DFT results

PBEsol+SOC gives B2 Ir3 Y1 (P6/mmm) a λ<sub>ep</sub> of 0.83, a Σλ_ν/λ for the three lowest phonon branches (ν = 1–3) of 62 %, a superconducting transition temperature of 4.5 K, a T<sub>c</sub>^aniso of 5.3 K, a superconducting transition temperature from the McMillan formula of 5.1 K and an Allen-Dynes superconducting critical temperature of 5.3 K.

r2SCAN and r2SCAN+rVV10 predicts that HgZnTe2 (Pmn21) has an electronic part of the relative permittivity (ε<sub>el</sub>) of 10.4, an ionic part of the relative permittivity of 5.07, a refractive index (RI) of 3.23, an optical birefringence of 0.067, a below-gap reflectance of 0.278 and an α<sub>el</sub> of 22.6 Å³ per formula unit.